First-principles data

Task: estimate the DD-PBE0 on HSE06 geometries result for B<sub>Ge</sub> in quartz-type GeO<sub>2</sub> (charge 0, spin 1/2, about C1 symmetry).
Answer: net spin on all the B atoms 0.00 electrons, net spin on all the Ge atoms -0.01 electrons and net spin on all the O atoms 1.01 electrons

Q: What does HSE06 hybrid DFT give for B<sub>i</sub> in c-BN (charge 0, spin 1/2, about C2v symmetry)?
A: The net spin on all the B atoms is 0.41 electrons and the net spin on all the N atoms is 0.59 electrons.

Q: What does DD-PBE0 on HSE06 geometries give for the Ge<sub>Si</sub>–B<sub>Si</sub> center in α-quartz SiO<sub>2</sub> (P3<sub>2</sub>21) (charge +1, spin 1, about C1 symmetry) (remark: HSE06, which gave the structure, may spread the hole too far)?
A: The net spin on all the B atoms is -0.04 electrons, the net spin on all the Ge atoms is 0.00 electrons, the net spin on all the O atoms is 2.06 electrons and the net spin on all the Si atoms is -0.01 electrons.

Task: estimate the PBEsol on HSE06 geometries result for the N<sub>i</sub>–B<sub>Ga</sub> center in GaN (charge 0, spin 1/2, about Cs symmetry).
Answer: net spin on all the B atoms 0.01 electrons, net spin on all the Ga atoms 0.07 electrons and net spin on all the N atoms 0.93 electrons

Task: estimate the PBEsol on HSE06 geometries result for B<sub>i</sub> in m-HfO<sub>2</sub> (charge 0, spin 1/2, about C1 symmetry) (remark: this charge is never the stable one).
Answer: net spin on all the B atoms 0.37 electrons, net spin on all the Hf atoms 0.31 electrons and net spin on all the O atoms 0.32 electrons

Task: estimate the HSE06 hybrid DFT result for B on Si's site next to interstitial H in 4H-SiC (P63mc) (4H polytype, charge -1, spin 1/2, on the hexagonal site of Si, about C3v symmetry).
Answer: net spin on all the B atoms 0.33 electrons, net spin on all the C atoms 0.24 electrons, net spin on all the H atoms 0.03 electrons and net spin on all the Si atoms 0.39 electrons

Task: estimate the PBEsol on HSE06 geometries result for the V<sub>Si</sub>–B<sub>Si</sub> center in Si (charge -1, spin 1, about C3v symmetry).
Answer: net spin on all the B atoms 0.01 electrons and net spin on all the Si atoms 2.00 electrons

Q: What does DD-PBE0 on HSE06 geometries give for B on Si's site in beta-Si3N4 (P63/m) (charge 0, spin 1/2, about Cs symmetry)?
A: The net spin on all the B atoms is -0.01 electrons, the net spin on all the N atoms is 1.01 electrons and the net spin on all the Si atoms is 0.00 electrons.

Task: estimate the r2SCAN on HSE06 geometries result for B<sub>Mg</sub> in MgO (charge 0, spin 1/2, about C3v symmetry).
Answer: net spin on all the B atoms 0.66 electrons, net spin on all the Mg atoms 0.06 electrons and net spin on all the O atoms 0.28 electrons